Computed values

When the (100) face of ZnMg2O3 [C2/m] (6.4 Å film) is calculated with PET-OMAD-S (machine-learned potential), the specific surface energy is 0.86 J m-2.
When wurtzite CdO (under -1% of biaxial strain in the (0001) plane) is calculated with DFT (PBEsol), the unit cell dimension a is 3.601 Å and the c-axis length is 5.759 Å.
When the (11-20) face of In5PAs3Sb [R3m] (8.7 Å film) is calculated with PBE+D3(BJ) (remark: doubtful: it includes the strain energy of another functional's geometry), the specific surface energy is 0.59 J m-2.
We ran DFT (PBEsol) on the (100) face of Pd4GeSi [C2/m] (9.9 Å film) and found that its WF is 4.59 eV.